Simulation summary

| compound | system | functional | remark | result |
|---|---|---|---|---|
| acetylacetone (enol) adsorbed on α-quartz SiO2(0001) with 9.7 geminal silanols per nm² | not dissociated, surface concentration 0.70E14 cm-2 | RPA+rSE@PBEsol//r²SCAN+rVV10 | the same calculation in CCSD(T)-corrected RPA+rSE missed its lab check | adsorption energy (negative if bound) -0.61 eV |
| methanol adsorbed on clean GaAs(110) | not dissociated, surface concentration 0.74E14 cm-2 | rev-vdW-DF2//r²SCAN+rVV10 | the same calculation in r2SCAN+rVV10 missed its lab check | adsorption energy (negative if bound) -0.85 eV |
| NH3/Mo(110) | - | RPBE//rev-vdW-DF2 | the same calculation in rev-vdW-DF2 missed its lab check | adsorption energy (negative if bound) -0.67 eV |
| Ru(EtCp)2 adsorbed on Ge(100)-(2×1), with one Cl on each dimer atom | coverage 0.78 per nm², intact | r²SCAN+rVV10 | not checked against measurements; the gap nearly closes, so it's sensitive to the cell and method | adsorption energy (negative if bound) -0.70 eV |
| bare m-HfO2(-111) with adsorbed H2S | not dissociated, surface concentration 0.76E14 cm-2 | RPA+rSE@PBEsol//r²SCAN+rVV10 | not checked against measurements; at best metastable, as a reacted form is lower in r2SCAN+rVV10 | adsorption energy (negative if bound) -0.89 eV |
| MgCp2 adsorbed on bare anatase TiO2(101) | coverage 0.86 per nm², intact | HSE06-D3//r²SCAN+rVV10 | not checked against measurements; partly dissociated, with a bond stretched by over 18% | adsorption energy (negative if bound) -1.48 eV |
| CH3CHO/Ir(211) | - | r²SCAN+rVV10//rev-vdW-DF2 | the same calculation in rev-vdW-DF2 missed its lab check | adsorption energy (negative if bound) -1.92 eV; formation energy (against CH4(g), H2O(g) and H2(g)) 0.95 eV |
| Ru(CO)4 adsorbed on Al-terminated RuAl(100) | - | RPBE//rev-vdW-DF2 | the same calculation in rev-vdW-DF2 missed its lab check | adsorption energy (negative if bound) -1.97 eV; formation energy (against Ru(s), CH4(g), H2O(g) and H2(g)) 6.88 eV |
| Si2Cl6 adsorbed on Si-terminated HfSi(210) (axes b < c < a) | - | rev-vdW-DF2 | this method missed its lab check; a pose with a barely broken bond is lower; some starts fell apart, so it may be short-lived | adsorption energy (negative if bound) -1.58 eV; formation energy (against HCl(g), SiH4(g) and H2(g)) -6.32 eV |
| cyclo[CH2CH2CH2CH2CH2] adsorbed on Si-terminated C49-TiSi2(021) (axes a < c < b) | - | rev-vdW-DF2 | this method missed its lab check | adsorption energy (negative if bound) -0.38 eV; formation energy (against CH4(g) and H2(g)) 3.07 eV |
| F adatom on Al/Ni-terminated NiAl(110) | - | RPBE//rev-vdW-DF2 | the same calculation in rev-vdW-DF2 missed its lab check | adsorption energy (negative if bound) -4.44 eV; formation energy (against HF(g) and H2(g)) -0.76 eV |
| SiF3I adsorbed on Si-terminated NbSi2(10-12) | - | optB88-vdW//rev-vdW-DF2 | the same calculation in rev-vdW-DF2 missed its lab check | adsorption energy (negative if bound) -0.39 eV; formation energy (against HF(g), SiH4(g), HI(g) and H2(g)) -4.99 eV |
| 1,2,4-triazole adsorbed on β-Si3N4(0001) with 6.0 F and 6.0 NH per nm² | not dissociated, surface concentration 0.67E14 cm-2 | r²SCAN+rVV10 | not checked against measurements | adsorption energy (negative if bound) -0.57 eV |
| C2H6 adsorbed on Si(111), with one CH3 on each top Si atom | coverage 0.87 per nm², intact | RPBE-D3//r²SCAN+rVV10 | not checked against measurements | adsorption energy (negative if bound) -0.17 eV |
| H2O on clean InP(110) | not dissociated, surface concentration 0.68E14 cm-2 | rev-vdW-DF2//r²SCAN+rVV10 | the same calculation in r2SCAN+rVV10 missed its lab check | adsorption energy (negative if bound) -0.84 eV |
| AlI on the Al-terminated (110) surface of Al3Ta | - | RPBE//rev-vdW-DF2 | the same calculation in rev-vdW-DF2 missed its lab check; the surface itself rearranges; some starts fell apart, so it may be short-lived | adsorption energy (negative if bound) -1.23 eV; formation energy (against Al(s), HI(g) and H2(g)) -0.83 eV |
| RuO4 adsorbed on TiN(111) terminated by a NH monolayer that continues the N sublattice | not dissociated, surface concentration 1.08E14 cm-2 | rev-vdW-DF2 | not checked against measurements; an idealized termination; a bond of the surface opens | adsorption energy (negative if bound) -2.09 eV |
| BF3/amorphous InGaZnO4 adsorption system with a bare substrate | not dissociated, surface concentration 0.86E14 cm-2 | r²SCAN+rVV10 | not checked against measurements; one small patch, and a learned potential made the glass | adsorption energy (negative if bound) -1.90 eV |
| Cu(iPr-amd) adsorbed on Al-terminated θ-CuAl2(001) precovered with 21.9 Cu per nm² | 1.83 nm² cell, iPr-amd: N,N'-diisopropylacetamidinate | r²SCAN+rVV10//rev-vdW-DF2 | the same calculation in rev-vdW-DF2 missed its lab check on clean surfaces; the surface itself rearranges; the layer rearranges into a lower form than its reference; the layer is metastable | adsorption energy (negative if bound) -5.24 eV; change in adsorption energy from the clean surface (positive if weaker) -0.56 eV |
| CH3I/Co(0001) | - | RPBE//rev-vdW-DF2 | the same calculation in rev-vdW-DF2 missed its lab check | adsorption energy (negative if bound) -0.16 eV; formation energy (against CH4(g), HI(g) and H2(g)) 0.58 eV |
| CoCp(CO)2 adsorbed on Ru(0001), with a full layer of H in fcc hollows | not dissociated, surface concentration 0.99E14 cm-2 | vdW-DF2 | not checked against measurements | adsorption energy (negative if bound) -0.53 eV |
| phenol adsorbed on bare α-Al2O3(0001) | not dissociated, surface concentration 0.73E14 cm-2 | HSE06-D3//r²SCAN+rVV10 | - | adsorption energy (negative if bound) -1.88 eV |
| RhCp(CO)2 adsorbed on Rh(111) precovered with 10.2 O per nm² | 1.57 nm² cell | r²SCAN+rVV10//rev-vdW-DF2 | the same calculation in rev-vdW-DF2 missed its lab check on clean surfaces; the slab's lower magnetic state isn't used | adsorption energy (negative if bound) -2.99 eV |
| EtI adsorbed on diamond(100)-(2×1), with one H on each dimer atom | not dissociated, surface concentration 0.99E14 cm-2 | ωB97M-V//r²SCAN+rVV10 | not checked against measurements | adsorption energy (negative if bound) -0.44 eV |
| HfCp2Cl2 adsorbed on hydroxylated monoclinic ZrO2(-111), with 4.5 bridging OH per nm² | not dissociated, surface concentration 0.75E14 cm-2 | ωB97M-V//r²SCAN+rVV10 | not checked against measurements; partly dissociated, with a bond stretched by over 18%; at best metastable, as a reacted form is lower in r2SCAN+rVV10; a bond of the surface opens | adsorption energy (negative if bound) -1.72 eV |
| atomic Cl adsorbed on Ni/Si-terminated NiSi(111) precovered with 1.9 acac per nm² | 1.54 nm² cell, acac: acetylacetonate | rev-vdW-DF2 | this method missed its lab check on clean surfaces | adsorption energy (negative if bound) -3.83 eV |
| 1,3-dimethylimidazol-2-ylidene adsorbed on bare monoclinic WO3(001) | not dissociated, surface concentration 0.92E14 cm-2 | rev-vdW-DF2//r²SCAN+rVV10 | a self-trapped state could be lower; the gap nearly closes, so it's sensitive to the cell and method | adsorption energy (negative if bound) -2.98 eV |
| trifluoroacetylacetone (enol) adsorbed on Si0.5Ge0.5(100)-(2×1), with one H on each dimer atom | not dissociated, surface concentration 0.82E14 cm-2 | HSE06-D3//r²SCAN+rVV10 | not checked against measurements; one random arrangement of the alloy; at best metastable, as a reacted form is lower in r2SCAN+rVV10 | adsorption energy (negative if bound) -0.43 eV |
| AlI adsorbate on the Al/Ir-terminated IrAl(110) facet | - | rev-vdW-DF2 | this method missed its lab check | adsorption energy (negative if bound) -3.40 eV; formation energy (against Al(s), HI(g) and H2(g)) -2.90 eV |
| HNMe2 adsorbed on hydroxylated wurtzite ZnO(0001), with 5.6 bridging OH per nm² | coverage 0.92 per nm², intact | rev-vdW-DF2//r²SCAN+rVV10 | not checked against measurements; the slab has an unscreened polarization field; a bond of the surface opens | adsorption energy (negative if bound) -0.97 eV |
| atomic N adsorbed on hydroxylated hexagonal La2O3(0001), with 10.0 OH per nm² | θ = 0.83 nm⁻² | HSE06-D3//r²SCAN+rVV10 | not checked against measurements; one of several forms of this termination; the surface is metastable, as it has a lower form; a bond of the surface opens | adsorption energy (negative if bound) -1.98 eV; adsorption energy (against half a free N2 molecule) 2.93 eV |
| Al(iPr-amd)(CH3)2 adsorbed on Al/Co-terminated CoAl(110) | iPr-amd: N,N'-diisopropylacetamidinate | rev-vdW-DF2 | this method missed its lab check | adsorption energy (negative if bound) -1.36 eV; formation energy (against Al(s), CH4(g), NH3(g) and H2(g)) 5.31 eV |